Computed values

Within DFT-PBE, the (100) surface plane of tetragonal SrTiO<sub>3</sub> (I4/mcm, tetragonal) (11.1 Å film) is found to have an electron affinity χ of 3.7 eV. Experimentally, SrTiO3 (perovskite, Pm-3m) has an electron affinity of 4.1 eV. The (010) surface plane of ordered ZnS<sub>0.5</sub>Se<sub>0.5</sub> (Cm, monoclinic) (5.8 Å film) was studied in DFT-PBEsol, where its electron affinity χ equals 3.7 eV. The (111) surface plane of antifluorite Ca<sub>2</sub>Si (16.6 Å film) was studied in r2SCAN+D3(BJ), where its electron affinity χ equals 2.0 eV. Within HSE06@PBE, the (10-10) surface plane of KAlMo<sub>2</sub>O<sub>8</sub> (P-3m1, trigonal) (9.7 Å film) is found to have an electron affinity χ of 5.5 eV. The (110) surface plane of ordered Ge<sub>0.5</sub>Si<sub>0.5</sub>O<sub>2</sub> (C222<sub>1</sub>, orthorhombic) (15.0 Å film) was studied in DFT-PBEsol, where its electron affinity χ equals 4.1 eV. An ultrathin sheet of NiO<sub>8</sub>ICl (R3, rhombohedral) (1 layer) was studied in rVV10 (remark: doubtful), where its electron affinity χ equals 7.2 eV. An ultrathin sheet of 3R-WS<sub>2</sub> (R3m, rhombohedral) (5 layers) was studied in DFT (LDA) (remark: doubtful), where its electron affinity χ equals 4.0 eV. Within DFT-r2SCAN, the (001) surface plane of baddeleyite TiO<sub>2</sub> (7.4 Å film) is found to have an electron affinity χ of 4.7 eV. Measurements on TiO2 (rutile, P42/mnm) find an electron affinity of 4 eV (single crystal, vacuum-reduced n-type, derived using Au work function 4.9 eV, Au Schottky barrier height). A sheet of 6H-CdI2 (P3m1) (4 layers) was studied in DFT (LDA), where its electron affinity χ equals 4.2 eV. An ultrathin sheet of Bi<sub>2</sub>Te<sub>3</sub> (R-3m, rhombohedral) (2 layers) was studied in HSE06@PBE, where its electron affinity χ equals 4.2 eV. In experiments on Bi2Te3 (R-3m), the electron affinity is 5.2 eV. Within DFT-PBEsol, the (001) surface plane of CaI<sub>2</sub> (Pnnm, orthorhombic) (11.4 Å film) is found to have an electron affinity χ of 2.5 eV. The (11-20) surface plane of ordered Cd<sub>0.8</sub>Hg<sub>0.2</sub>S (R3m, rhombohedral) (6.2 Å film) was studied in DFT-r2SCAN, where its electron affinity χ equals 4.1 eV.